| crystal | system | theory | remark | areal density of contacts from the film's Hf to the electrode's W [per nm²] | shortest length of contacts from the film's Hf to the electrode's W [Å] | mean length of contacts from the film's Hf to the electrode's W [Å] |
|---|---|---|---|---|---|---|
| W/o-Hf$_{0.5}$Zr$_{0.5}$O$_{2}$/W stack in short circuit ((001)-oriented Pca2_1 film, (110)-oriented metal) | 6 cation planes thick, ordered alloy, bcc W strained to fit the film, abrupt single-domain model, polarization counted from cubic fluorite, at the interface that the polarization points away from | r2SCAN+rVV10 | not checked against measurements | 15.1 | 2.96 | 3.52 |